Simulation summary

Formula & Symmetry & Theory & Density [g/cm³] & Mean distance to the nearest neighbour [Å] & Lattice constant a [Å] & Lattice constant c [Å] & Mean distance from the Ru site to its 8 nearest neighbours [Å] \\
\hline
CoRu$_2$Si$_6$ & P$\bar{3}$m1 & DFT (PBE) & 5.527 & 2.365 & 3.762 & 10.53 & 2.479 \\